[r2SCAN] Zr3NbC4 (R-3m, No. 166), +2% biaxial strain in the (0001) plane: volume = 12.9 Å³ per atom
[optB88-vdW] ordered HgSe0.8Te0.2 (Imm2, No. 44): volume = 32.3 Å³ per atom
[PBE+U] Fe2V3NiO8 (Cm, No. 8): volume = 11.2 Å³ per atom
[PBEsol] Pb5Se3Te2 (C2/m), -0.5% biaxial strain in the (001) plane: volume = 30.1 Å³ per atom